Simulation summary

We ran PET-OMat-S (machine-learned potential) on ordered AlTe$_{0.25}$S$_{0.75}$ (Pm$\bar{3}$m, no. 221) and found that its volume per atom is 20 Å^3/atom. We ran GGA-PBEsol on MgHfZrIn (Pmmm, no. 47) and found that its volume per atom is 21 Å^3/atom. When Br on the Se site (6-fold site) in SrYAuSe$_3$ (Cmcm, no. 63) (1 in every 18 substituted) is calculated with HSE, the calculated largest gap near E$_F$ is 1.983 eV and the calculated E$_{gap}$ (HOMO-LUMO) is 0.000 eV. We ran PET-MAD-S 1.6 (machine-learned potential) on a neutral vacancy on the Cu sublattice (11-fold site) in Cu$_2$Te (C2/m, no. 12) (Te-rich case, periodic cell with 24 atoms) (remark: doubtful: it includes the strain energy of another functional's geometry) and found that its ΔE$_f$ is 0.1 eV. We ran HSE06+D3(BJ) on a two-dimensional crystal of VSn$_2$S$_5$Se (Cm, no. 8) (2 ML) and found that its maximum atom-resolved spin moment is 1.163 μB. We ran r²SCAN on the (110) facet of BeCN$_2$ (I$\bar{4}$2d, no. 122) (t$_{film}$ = 13.6 Å) and found that its surface energy σ is 0.3 J m-2. When vanadium on the Zr site in Zr$_2$Ag$_3$ (I4/mmm, no. 139) (1 in every 10 substituted) is calculated with r²SCAN, the mean density of states in a window of roughly ±0.4 eV centred on E$_F$ is 0.498 states/eV per atom, the spin polarisation in the vicinity of the Fermi level is 11.06 %, the total magnetic moment per cell is 1.587 μB and the maximum atom-resolved spin moment is 2.406 μB. We ran r²SCAN on the (101) surface of La3W2N6 (I4/mmm) (11.7 Å film) and found that its average nearest-neighbor distance ⟨d$_{NN}$⟩ is 2.114 angstrom, its distance between the top and bottom atomic planes of the slab is 11.35 angstrom and its minimum atomic pair distance r$_{min}$ is 1.804 angstrom.